Calculated properties

| Formula | System | Functional | Remark | Result |
|---|---|---|---|---|
| clean Ru(0001) surface | reaction [C2H5O]* + Ru(dmbd)(CO)3 → [C2H5O]Ru(dmbd)(CO)2* + CO (Ru(dmbd)(CO)3 = tricarbonyl(2,3-dimethylbutadiene)ruthenium) at a full inhibitor layer of ethanol (bound by EtOH → C2H5O* + ½ H2; 5.7 per nm²), less one molecule per cell,, 1.57 nm² surface unit cell, gas-phase pressure of 10 Pa | transition-state theory on r2SCAN+rVV10 | not checked against measurements; from a constrained structure, not a true saddle; the top may be a constrained point on the way into the layer; with estimated vibrations | Arrhenius activation energy of the reaction from the adsorbed state at 250 °C 1.05 eV; log10 of the frequency factor for reaction of the adsorbed molecule in s⁻¹ at 250 °C 12.1; log10 of the first-order rate constant for reaction of the adsorbed species, in s⁻¹, at 250 °C 1.9; log10(k_rev/s⁻¹) at 250 °C -9.2; base-10 logarithm of the reactive sticking coefficient, 250 °C -13.4 |
| bare W(110) | reaction Hf(OtBu)4 → C16H35HfO4* + H* (by C-H scission; Hf(OtBu)4 = tetrakis(tert-butoxo)hafnium) at a full inhibitor layer of acetic acid (bound by AcOH → C2H3O2* + ½ H2; 7.4 per nm²), 1.48 nm² cell, gas at 10 Pa | transition-state theory on optB88-vdW//r2SCAN+rVV10 | not checked against measurements; from a constrained structure, not a true saddle; the inhibitors move aside, over an unknown barrier; with estimated vibrations | Arrhenius activation energy of the reaction from the adsorbed state at 250 °C 5.35 eV; log10 of the first-order rate constant for reaction of the adsorbed species, in s⁻¹, at 250 °C -41.8; base-10 logarithm of the reactive sticking coefficient, 250 °C -53.9 |
| amorphous SiO2 surface with an OH density of 4.1 nm⁻² | reaction O-H* + Ru(EtCp)(dmpd) → O-Ru(EtCp)* + Hdmpd (Ru(EtCp)(dmpd) = (2,4-dimethylpentadienyl)(ethylcyclopentadienyl)ruthenium) at a full inhibitor layer of trimethoxy(propyl)silane (bound by Si(nPr)(OMe)3 + H* → SiC5H13O2* + CH4O; 2.8 per nm²), less one molecule per cell,, 1.45 nm² surface unit cell, gas-phase pressure of 10 Pa | transition-state theory on optB88-vdW//r2SCAN+rVV10 | not checked against measurements; one patch of a glass that a learned potential made; the slab has a lower form; with estimated vibrations | Arrhenius activation energy of the reaction from the adsorbed state at 250 °C 1.01 eV; log10 of the first-order rate constant for reaction of the adsorbed species, in s⁻¹, at 250 °C 2.8; log10(k_rev/s⁻¹) at 250 °C 10.9; Arrhenius desorption energy E_des of the gaseous product, T = 250 °C 1.48 eV; log10(k_des/s⁻¹) of the gaseous product at 250 °C 5.4; base-10 logarithm of the reactive sticking coefficient, 250 °C -10.7 |
| amorphous Si3N4 with 4.3 NH2 and 4.3 NH per nm² | reaction N-H* + SiH3(nBu) → N-SiH2(nBu)* + H2 (SiH3(nBu) = butylsilane), 1.16 nm² cell, gas at 10 Pa | transition-state theory on HSE06-D3(BJ)//r2SCAN+rVV10 | r2SCAN+rVV10 missed its lab check on sticking probabilities; its edge-sharing tetrahedra may be unusually reactive; one patch of a glass that a learned potential made; the slab has a lower form | Arrhenius activation energy of the reaction from the adsorbed state at 250 °C 1.40 eV; log10 of the first-order rate constant for reaction of the adsorbed species, in s⁻¹, at 250 °C -1.9; log10(k_rev/s⁻¹) at 250 °C -6.7; base-10 logarithm of the reactive sticking coefficient, 250 °C -12.5 |
| Ge(100)-(2×1), with one H on each dimer atom | reaction Ge-H* + GeH4 → Ge-GeH3* + H2, 1.28 nm² cell, gas at 10 Pa | transition-state theory on rev-vdW-DF2//r2SCAN+rVV10 | this method missed its lab check on sticking probabilities; other bonds change too | Arrhenius activation energy of the reaction from the adsorbed state at 250 °C 1.53 eV; log10 of the first-order rate constant for reaction of the adsorbed species, in s⁻¹, at 250 °C -2.6; log10(k_rev/s⁻¹) at 250 °C -8.6; base-10 logarithm of the reactive sticking coefficient, 250 °C -15.8 |
| amorphous Al2O3 surface with an OH density of 7.2 nm⁻² | reaction C6H5S* + H2 → PhSH + H* at a full inhibitor layer of benzenethiol (bound by PhSH + OH* → C6H5S* + H2O; 2.7 per nm²), 1.11 nm² surface unit cell, gas-phase pressure of 10 Pa | transition-state theory on optB88-vdW//r2SCAN+rVV10 | r2SCAN+rVV10 missed its lab check on layers' densities and losses; a higher saddle may lie on the way; includes a surface proton's move; one patch of a glass that a learned potential made; other bonds change too; the reference surface relaxed to a lower form; the slab has a lower form | Arrhenius activation energy of the reaction from the adsorbed state at 250 °C 1.40 eV; log10 of the first-order rate constant for reaction of the adsorbed species, in s⁻¹, at 250 °C -2.4 |
| clean Mo(110) surface | reaction RuCpEt(CO)2 → C9H9O2Ru* + H* (by C-H scission; RuCpEt(CO)2 = dicarbonyl(cyclopentadienyl)(ethyl)ruthenium), 1.12 nm² surface unit cell, gas-phase pressure of 10 Pa | transition-state theory on optB88-vdW//r2SCAN+rVV10 | r2SCAN+rVV10 missed its lab check on sticking probabilities; with estimated vibrations | Arrhenius activation energy of the reaction from the adsorbed state at 250 °C 0.17 eV; log10 of the first-order rate constant for reaction of the adsorbed species, in s⁻¹, at 250 °C 11.4; log10(k_rev/s⁻¹) at 250 °C 5.5; base-10 logarithm of the reactive sticking coefficient, 250 °C 0.0 |
| clean Cu(111) surface | reaction HfCp(NMe2)3 → C11H22HfN3* + H* (by C-H scission; HfCp(NMe2)3 = (cyclopentadienyl)tris(dimethylamido)hafnium) at a full inhibitor layer of trichloro(propyl)silane (bound by Si(nPr)Cl3 → SiC3H7Cl2* + Cl*; 2.0 per nm²), 1.48 nm² surface unit cell, gas-phase pressure of 10 Pa | transition-state theory on r2SCAN+rVV10 | not checked against measurements; the inhibitors move aside, over an unknown barrier; with estimated vibrations | Arrhenius activation energy of the reaction from the adsorbed state at 250 °C 0.74 eV; log10 of the frequency factor for reaction of the adsorbed molecule in s⁻¹ at 250 °C 12.7; log10 of the first-order rate constant for reaction of the adsorbed species, in s⁻¹, at 250 °C 5.6; base-10 logarithm of the reactive sticking coefficient, 250 °C -6.4 |
| amorphous MoO3 with 4.1 OH per nm² (a model of molybdenum's native oxide) | reaction O-H* + hexyne → O-(hexyne·H)* (hexyne = 3-hexyne), 1.46 nm² cell, gas at 10 Pa | transition-state theory on optB88-vdW//r2SCAN+rVV10 | r2SCAN+rVV10 missed its lab check on sticking probabilities; one patch of a glass that a learned potential made | Arrhenius activation energy of the reaction from the adsorbed state at 250 °C 0.64 eV; log10 of the first-order rate constant for reaction of the adsorbed species, in s⁻¹, at 250 °C 5.8; log10(forward TOF / s⁻¹) at 250 °C, without the back reaction -0.9 |
| amorphous Ta2O5 surface with an OH density of 4.7 nm⁻² | reaction O-[C3H9Si]* + Ru(EtCp)2 → O-Ru(EtCp)* + [C3H9Si]EtCp (Ru(EtCp)2 = bis(ethylcyclopentadienyl)ruthenium) at a full inhibitor layer of (dimethylamino)trimethylsilane (bound by SiMe3(NMe2) + H* → SiC3H9* + C2H7N; 3.9 per nm²), 1.27 nm² surface unit cell, gas-phase pressure of 10 Pa | transition-state theory on ωB97M-V//r2SCAN+rVV10 | not checked against measurements; crowded by its periodic images; from a constrained structure, not a true saddle; one patch of a glass that a learned potential made; the slab has a lower form; with estimated vibrations | Arrhenius activation energy of the reaction from the adsorbed state at 250 °C 6.62 eV; log10 of the first-order rate constant for reaction of the adsorbed species, in s⁻¹, at 250 °C -51.8 |
| amorphous TiO2 surface with an OH density of 4.1 nm⁻² | reaction O-H* + Ru(tmm)(CO)3 → O-Ru(CO)3(tmm·H)* (Ru(tmm)(CO)3 = tricarbonyl(trimethylenemethane)ruthenium) at a full inhibitor layer of (dimethylamino)trimethylsilane (bound by SiMe3(NMe2) + H* → SiC3H9* + C2H7N; 3.4 per nm²), less one molecule per cell,, 1.46 nm² surface unit cell, gas-phase pressure of 10 Pa | transition-state theory on HSE06-D3(BJ)//r2SCAN+rVV10 | not checked against measurements; one patch of a glass that a learned potential made; with estimated vibrations | Arrhenius activation energy of the reaction from the adsorbed state at 250 °C 0.74 eV; log10 of the first-order rate constant for reaction of the adsorbed species, in s⁻¹, at 250 °C 4.2; log10(k_rev/s⁻¹) at 250 °C 3.4; log10(forward TOF / s⁻¹) at 250 °C, without the back reaction -3.8 |
| amorphous HfO2 surface with an OH density of 6.7 nm⁻² | reaction C5H13O3Si* + H2 → C5H14O3Si + H* at a full inhibitor layer of trimethoxy(propyl)silane (bound by Si(nPr)(OMe)3 + H* → SiC5H13O2* + CH4O; 2.5 per nm²), 1.19 nm² surface unit cell, gas-phase pressure of 10 Pa | transition-state theory on rev-vdW-DF2//r2SCAN+rVV10 | r2SCAN+rVV10 missed its lab check on layers' densities and losses; a higher saddle may lie on the way; an approximate top, which may be no true saddle; an unconfirmed saddle; one patch of a glass that a learned potential made; the reference surface relaxed to a lower form; the saddle may be that of another motion; with estimated vibrations | Arrhenius activation energy of the reaction from the adsorbed state at 250 °C 1.67 eV; log10 of the first-order rate constant for reaction of the adsorbed species, in s⁻¹, at 250 °C -6.4; log10(k_rev/s⁻¹) at 250 °C 12.7; base-10 logarithm of the reactive sticking coefficient, 250 °C -18.5 |